Simulation summary

Calculations on BiGa2Ni4ZrHf3Sb (space group #5) with HSE06 yield an E_mix (ref. Hf3ZrNi4Ga2Sb2 and Hf3ZrNi4Ga2Bi2, both C2) of 1.843 meV per atom.